{"formula": "WMoS6", "sg": "#99", "xc": "PET-MAD-S 1.6 (machine-learned potential)", "remark": "doubtful: it relaxed to a cell whose proportions differ from the given one's by over 8%", "cell volume per atom [Å³ per atom]": 28.1}
{"formula": "WMoN2", "sg": "#156", "xc": "LDA", "cell volume per atom [Å³ per atom]": 9.8}